formula, space group, functional, field gradient Vzz (Rh) [×10²¹ V/m²], field gradient's asymmetry (Rh), field gradient Vzz (Pd) [×10²¹ V/m²], field gradient's asymmetry (Pd), quadrupole coupling size (Pd) [MHz], highest NQR line (Pd) [MHz]
RhPdB, #12, DFT (r2SCAN), -1.61, 0.17, -2.97, 0.44, 47.4, 13.7